Simulation summary

Formula; Space group; Case; Method; Remark; Result
intermetallic LaHfPt2Al; I-4m2; -; r2SCAN; -; "size of the Hf NMR quadrupolar coupling CQ 1330 MHz; position of the highest-frequency peak in the hafnium NQR spectrum 285 MHz; Pt-site Vzz 31.7 ×10²¹ V/m²; platinum electric field gradient (EFG) asymmetry parameter 0.37"
HfC2N4; Pbcn; at a temperature of 300 K; r2SCAN; -; "κph 2.6 W/(m K); κ_lat without phonon-isotope scattering 2.6 W/(m K); lattice thermal conductivity κL for 100 nm grains 2.1 W/(m K); lattice thermal diffusivity (D_lat) 1.6 mm²/s; Cv-weighted anharmonic phonon linewidth as % of frequency 2.2"
strontium neodymium tantalum oxide (Sr2NdTaO6); P21/c; neodymium vacancy, under the most favorable growth conditions for the defect; r2SCAN with HSE06 band edges; -; defect formation energy of the +1 charge state for EF at the valence band edge 3.32 eV
monoclinic ZnSiO3 pyroxene; -; zinc self-interstitial, under the most favorable growth conditions for the defect; r2SCAN with HSE06 band edges; further charges may be stable; defect formation energy of the +1 charge state for EF at the valence band edge -0.30 eV
CdAg4Ge2S7; Cc; -; r2SCAN+SOC; The undoped crystal's own electrons and holes change the coefficient by 10 μV/K or more up to 10¹⁸ per cm³ at 900 K, and the second set's often at heavier doping and lower temperature too. Those values hang on the gap, and on giving electrons and holes the same relaxation time. r2SCAN usually makes a gap too narrow. HSE06 gives these bands a gap of 1.85 eV; "Seebeck coefficient α (undoped, direction of maximum σ, T = 600 K) -881 μV K⁻¹; 600 K undoped thermopower along the axis of second-highest σ -832 μV K⁻¹; 600 K undoped thermopower along the axis of third-highest σ -784 μV K⁻¹"
PrCu3Fe4O12; Im-3; at 300 K; r2SCAN+U; -; "median mean free path Λ of thermal energy carriers 97 nm; median group speed of heat-conducting phonon modes 3.8 km/s; thermal-conductivity-weighted median phonon lifetime 26 ps"
Sr2ZnWO6; P21/c; Zn vacancy; HSE06; The perfect crystal gains by a distortion that a defect or a carrier set off in another calculation, so it is probably unstable at 0 K, and these numbers are for the undistorted form; "(4+/2+) defect level above the top of the valence band 1.12 eV; (4+/2+) defect level below the bottom of the conduction band 3.46 eV; (2+/+) defect level above the top of the valence band 1.15 eV; (2+/+) defect level below the bottom of the conduction band 3.43 eV"
magnesium zinc cobalt sulfide (MgZnCo4S8); F-43m; -; r2SCAN; -; m* (hole polaron) 3.0 m₀
Ag2GeSeS2; Cmc21; -; GW (G0W0 from r2SCAN); -; "calculated minimum direct band gap 1.65 eV; calculated band gap with SOC 1.64 eV; calculated spin-orbit-corrected direct band-gap energy 1.64 eV"
intermetallic RhPd2PtGa2; Pmc21; -; r2SCAN; -; "Pt-site Vzz 7.06 ×10²¹ V/m²; platinum electric field gradient (EFG) asymmetry parameter 0.39"
V6MnRu; Amm2; -; r2SCAN; -; "elastic tensor component C44 34.1 GPa; elastic tensor component C66 36.5 GPa"
CsGdO2; R-3m; -; r2SCAN+SOC; -; "orbital magnetic moment of gadolinium with spins along the a axis 0.016 μB; m_orb(Gd) for M ∥ [0.17 0.33 1] 0.018 μB"
thallium silver palladium fluoride (TlAg2PdF8); Cmmm; -; r2SCAN shifted to the HSE06 gap; -; direct-transition absorption coefficient α(589 nm) 27 per μm
intermetallic MoPd9Au2; P4/mmm; -; r2SCAN; -; "size of the Au NMR quadrupolar coupling CQ 37.8 MHz; position of the highest-frequency peak in the gold NQR spectrum 18.9 MHz"
AuRb4HBr2; P2/m; -; r2SCAN+rVV10; -; "Au-site Vzz 1.95 ×10²¹ V/m²; gold electric field gradient (EFG) asymmetry parameter 0.63; size of the Au NMR quadrupolar coupling CQ 25.8 MHz; position of the highest-frequency peak in the gold NQR spectrum 13.7 MHz; hydrogen electric field gradient (EFG) asymmetry parameter 0.10"
strontium tin selenide (SrSn3Se4); Pm; -; r2SCAN+SOC; The undoped crystal's own electrons and holes change the coefficient by 10 μV/K or more up to 10¹⁸ per cm³ at 900 K, and the second set's often at heavier doping and lower temperature too. Those values hang on the gap, and on giving electrons and holes the same relaxation time. r2SCAN usually makes a gap too narrow. HSE06 gives these bands a gap of 0.83 eV; thermopower S (undoped, T = 300 K) -15 μV K⁻¹
NaAuNpSe3; Cmcm; -; r2SCAN+rVV10; -; "size of the Au NMR quadrupolar coupling CQ 137 MHz; position of the highest-frequency peak in the gold NQR spectrum 69.6 MHz"
Bi2Te3/Sb2Te3 vdW heterojunction; -; -; r2SCAN+rVV10 with HSE06 band edges; unreliable, as it has next to no gap; conduction band offset of Bi2Te3 with respect to Sb2Te3 -0.664 eV
half-Heusler TaCoSn; F-43m; -; r2SCAN+SOC; The undoped crystal's own electrons and holes change the coefficient by 10 μV/K or more up to 10¹⁸ per cm³ at 900 K, and the second set's often at heavier doping and lower temperature too. Those values hang on the gap, and on giving electrons and holes the same relaxation time. HSE06 gives these bands a gap of 1.44 eV; thermopower S (undoped, T = 600 K) -44 μV K⁻¹
LaSO4Cl; P21/c; at a temperature of 300 K; r2SCAN; -; "median mean free path Λ of thermal energy carriers 3.6 nm; thermal-conductivity-weighted median phonon lifetime 2.0 ps"
silver rhodium sulfide (AgRhS2); P21/m; -; HSE06+SOC; -; intrinsic Seebeck coefficient at 900 K with DOS scattering -899 μV K⁻¹
thallium uranium hafnium selenide (Tl2U2HfSe6); C2/m; -; r2SCAN+rVV10 shifted to the HSE06 gap; -; direct-transition absorption coefficient α(589 nm) 13 per μm
intermetallic NbNiIrGa; I-4m2; -; r2SCAN; -; "Ir-site Vzz -4.26 ×10²¹ V/m²; iridium electric field gradient (EFG) asymmetry parameter 0.00; size of the Ir NMR quadrupolar coupling CQ 84.1 MHz; position of the highest-frequency peak in the iridium NQR spectrum 42.0 MHz"
cesium lithium titanium oxide (Cs3LiTi7O16); P1; barium-for-cesium substitution, 1a position (0.69, 0.32, 1.02), optimal growth conditions for forming this defect; r2SCAN with HSE06 band edges; further charges may be stable; formation energy (EF = Eg/2) -0.67 eV